1. calcite-type GaBO3 (R-3c): HSE theoretical energy gap 6.36 eV
2. A-type yttrium(III) oxide: HSE theoretical E_g^dir 6.03 eV [observed: Y2O3 (Ia-3): band gap 5.6 eV (approximate value)]
3. orthorhombic Ag4La3Si4 (Immm, #71): r²SCAN mass per unit volume 6.74 g/cc, energy relative to the most stable decomposition products 41 meV per atom, cohesive energy 4.35 eV atom⁻¹, N(E_F) 0.28 per eV per atom
4. Sb4SiSe7 (P-3m1): HSE06+D3 theoretical energy gap 0.00 eV
5. Y6FeSb2 (P-62m): r²SCAN mass per unit volume 5.58 g/cc, energy relative to the most stable decomposition products 20 meV per atom, cohesive energy 4.47 eV atom⁻¹, N(E_F) 0.63 per eV per atom
6. rhombohedral Pd6Te (R-3m, #166), (0001)-oriented surface: r2SCAN+rVV10 surface energy γ 1.33 J m-2
7. Pb2P2Se6 (P21/c): HSE theoretical E_g^dir 2.42 eV
8. cubic PRhSe (P2_13, #198): r²SCAN shear modulus G 104 GPa, E 257 GPa
9. Ra2LaAsO6 (Fm-3m): GGA-PBEsol formation energy per atom -2.56 eV atom⁻¹
10. monoclinic BiLa15Mo8O48 (Cm, #8): HSE theoretical energy gap 4.69 eV
11. kesterite-type copper zinc tin sulfide: HSE theoretical E_g^dir 1.31 eV
12. Ho3ScO6 (Ia-3): HSE (remark: 4f moments left out) net magnetization 0.00 μB/atom
13. hexagonal Al3CZr5 (P6_3/mcm, #193), (21-32)-oriented surface: r²SCAN surface energy γ 1.94 J m-2
14. monoclinic C7Y4 (P2_1/c, #14), (10-2)-oriented surface: r²SCAN surface energy γ 0.92 J m-2
15. Ba2InO3Cl (P4/nmm): r²SCAN formation energy per atom -2.59 eV atom⁻¹
16. hexagonal Er5Si3 (P6_3/mcm, #193), (10-12)-oriented surface: r²SCAN work function Φ 3.51 eV
17. monoclinic Cu3RbS2 (C2/m, #12): r2SCAN+rVV10 shear modulus G 24 GPa, E 63 GPa
18. orthorhombic BCo2Fe (Pnma, #62), (110)-oriented surface: r²SCAN work function Φ 4.87 eV
19. cubic GaGeMo6 (Pm-3, #200), (201)-oriented surface: r²SCAN work function Φ 4.48 eV
20. BaBAsO5 (P3121), (10-10) surface: r²SCAN electron affinity at the semilocal level 2.71 eV, ionisation energy I at the semilocal level 7.29 eV
21. trigonal Cl2Mg2S (P-3m1, #164): r2SCAN+U, scaled to measurement r²SCAN+U emission energy E_em of Mn²⁺ 1.87 eV
22. orthorhombic Ag8RuS8Sn3Te4 (Fmm2, #42), (111)-oriented surface: r2SCAN+rVV10 (remark: perhaps lowered by a distortion) surface energy γ 0.47 J m-2
23. Ag8Al7RhTe16 (I-4): HSEsol net magnetization 0.06 μB/atom
24. mazorite (tribarium phosphate): r²SCAN mass per unit volume 5.23 g/cc, cohesive energy 5.87 eV atom⁻¹ [observed: density 5.25 g/cm³]